Calculated properties

PET-OMAD-S (machine-learned potential) run on Ga5N3PAs (Imm2, orthorhombic) finished: Voigt–Reuss–Hill shear modulus = 58.34 GPa, Hill-averaged Young's modulus = 151.1 GPa, Poisson's ratio νH in the Hill approximation = 0.295, empirically predicted hardness HV = 8.810 GPa, longitudinal acoustic velocity (polycrystalline average) = 6.002 km/s, shear sound speed (polycrystalline) = 3.236 km/s